First-principles data

With r2SCAN, we obtain for the (2-1-16) surface of LuMg2SbO6 (R3) a surface energy of 1.69 J/m2. With r2SCAN, we obtain for Al3Nb3C(311) surface (Fd-3m, #227) a surface energy of 2.25 J/m2. Calculations on Bi3Sr(111) surface (Pm-3m, #221) with PBEsol yield a surface energy of 0.47 J/m2. With r2SCAN+rVV10, we obtain for GdS2H(001) surface (P2_1/m, #11) a surface energy of 0.34 J/m2. With r2SCAN+rVV10, we obtain for BiAg3Se4(42-1) surface (C2/m, #12) a surface energy of 0.55 J/m2. With r2SCAN, we obtain for Ga7RuB8F32(100) surface (P1, #1) (remark: may be polar) a surface energy of 0.11 J/m2. Calculations on Ag3SiTe4(101) surface (I-42m, #121) with r2SCAN+rVV10 yield a surface energy of 0.39 J/m2. Calculations on VRbN2(100) surface (I-42d, #122) with r2SCAN yield a surface energy of 1.36 J/m2. With r2SCAN, we obtain for the (10-12) surface of Ge2Te3 (P-31m) a surface energy of 0.13 J/m2. Calculations on SnKTe2(110) surface (I4/mcm, #140) with r2SCAN (remark: perhaps lowered by a distortion) yield a surface energy of 0.18 J/m2. Calculations on Zn3IrBa(100) surface (Imma, #74) with r2SCAN+rVV10 yield a surface energy of 1.15 J/m2. Calculations on SnMg2SiAs4(102) surface (I-4, #82) with r2SCAN+rVV10 yield a surface energy of 0.83 J/m2. With r2SCAN, we obtain for SnK2O3(121) surface (Pnma, #62) a surface energy of 0.57 J/m2. Calculations on the (10-10) surface of SrIn2P2 (P63/mmc) with r2SCAN yield a surface energy of 0.71 J/m2. With r2SCAN, we obtain for Al5In3O12(100) surface (Ia-3d, #230) (remark: may be polar) a surface energy of 2.03 J/m2. With r2SCAN, we obtain for MgSr3Ge2O8(11-2) surface (C2/c, #15) a surface energy of 1.07 J/m2. Calculations on GaTa4Si(101) surface (P4/mcc, #124) with r2SCAN yield a surface energy of 2.73 J/m2. Calculations on Pd5MgSb(101) surface (P4/mmm, #123) with r2SCAN yield a surface energy of 1.40 J/m2. With r2SCAN, we obtain for the (310) surface of NaPaO3 (Pm-3m) (remark: perhaps lowered by a distortion) a surface energy of 0.96 J/m2. With r2SCAN, we obtain for Cr3B4(114) surface (Immm, #71) a surface energy of 2.75 J/m2. Calculations on Ge5Se6(110) surface (C2/m, #12) with r2SCAN yield a surface energy of 0.15 J/m2. With r2SCAN, we obtain for perovskite GaDyO3(100) surface a surface energy of 1.48 J/m2. Calculations on the (112) surface of BaMg9Ag2 (I41/amd) with r2SCAN yield a surface energy of 0.83 J/m2. Calculations on the (201) surface of Ti2AuBe2 (P4/mbm) with PBEsol yield a surface energy of 2.46 J/m2. Calculations on Hf3Ge(100) surface (P4_2/n, #86) with r2SCAN+rVV10 yield a surface energy of 2.24 J/m2. With r2SCAN+rVV10, we obtain for MgAg2SiS4(001) surface (I-42m, #121) (remark: may be polar) a surface energy of 1.33 J/m2. Calculations on YLa3O6(111) surface (Ia-3, #206) with r2SCAN yield a surface energy of 0.78 J/m2. With r2SCAN+D4, we obtain for NbTeSe(001) surface (P2_1/m, #11) a surface energy of 0.21 J/m2. With r2SCAN, we obtain for AgY2S(0001) surface (R-3m, #166) a surface energy of 1.16 J/m2. Calculations on the (101) surface of LiNdBi (Pnma) with r2SCAN+rVV10 yield a surface energy of 0.86 J/m2. With r2SCAN, we obtain for Ga7Cd16BiAg8S32(100) surface (Cm, #8) a surface energy of 0.40 J/m2. With r2SCAN, we obtain for Pd3NbTa2(111) surface (Pmma, #51) a surface energy of 2.36 J/m2.